Computed values

YBi2 in Cmce | PBE | computed VBM–CBM gap: 0.00 eV